Calculated properties

aqueous [CrO2(C2O4)(H2O)2], octahedral, singlet, ligand bound by 2 carboxyl O; ligand, in any protonation state: oxalate; ωB97M-V/SMD//B3LYP-D4 with 12 explicit outer waters (remark: a species may have a lower form); total intrinsic atomic orbital charge on the outer waters: 0.25 e
[WO2(C4H4O5)(OH)]⁻ in aqueous solution, octahedral, singlet, ligand bound by 1 alcohol O and 2 carboxyl O, protonated at carboxyl O; ligand, in any protonation state: L-malate; ωB97M-V/SMD//B3LYP-D4 with 12 explicit outer waters; total intrinsic atomic orbital charge on the outer waters: -0.10 e
aqueous species Zn(C10H8N2)(H2O)4²⁺, octahedral, singlet, ligand bound by 2 ring N; ligand, in any protonation state: 2,2′-bipyridine; ωB97M-V/SMD//B3LYP-D4 with 12 explicit outer waters; total intrinsic atomic orbital charge on the outer waters: 0.46 e
Pd(C10H12N2O8)²⁻ ion in water solution, square planar, singlet, ligand bound by 2 amine N and 2 carboxyl O; ligand, in any protonation state: ethylenediaminetetraacetate; ωB97M-V/SMD//B3LYP-D4 with 12 explicit outer waters; total intrinsic atomic orbital charge on the outer waters: -0.62 e
TaO(C6H5O7)(OH)2²⁻ ion in water solution, octahedral, singlet, ligand bound by 1 alcohol O and 2 carboxyl O, protonated at carboxyl O; ligand, in any protonation state: citrate; ωB97M-V/SMD//B3LYP-D4 with 12 explicit outer waters; total intrinsic atomic orbital charge on the outer waters: -0.49 e
aqueous [La(C6H5O2)(H2O)7]²⁺, dodecahedral, singlet, ligand bound by 1 phenolic O, protonated at phenolic O; ligand, in any protonation state: catecholate; ωB97M-V/SMD//B3LYP-D4 with 12 explicit outer waters; total intrinsic atomic orbital charge on the outer waters: 0.38 e
aqueous [Sr(C4H4O6)(OH)(H2O)5]⁻, dodecahedral, singlet, ligand bound by 2 carboxyl O, protonated at alcohol O ×2; ligand, in any protonation state: L-tartrate; ωB97M-V/SMD//B3LYP-D4 with 12 explicit outer waters; total intrinsic atomic orbital charge on the outer waters: -0.32 e
aqueous [Sc(SO4)(OH)(H2O)5], pentagonal bipyramidal, singlet, ligand bound by 1 sulfuryl O; ligand, in any protonation state: sulfate; ωB97M-V/SMD//B3LYP-D4 with 12 explicit outer waters; total intrinsic atomic orbital charge on the outer waters: 0.09 e
aqueous [La(SO4)(H2O)8]⁺, capped square antiprismatic, singlet, ligand bound by 1 sulfuryl O; ligand, in any protonation state: sulfate; ωB97M-V/SMD//B3LYP-D4 with 12 explicit outer waters; total intrinsic atomic orbital charge on the outer waters: 0.30 e